First-principles data

r2SCAN+rVV10 gives K2YPuTe4 (P2/m) a sizes of spin moments (with spin-orbit coupling, Pu) of 4.79 μB.
r2SCAN+rVV10 gives K3PaU2S6 (C2/m) a sizes of spin moments (with spin-orbit coupling, Pa) of 1.01 μB and a sizes of spin moments (with spin-orbit coupling, U) of 2.39 μB.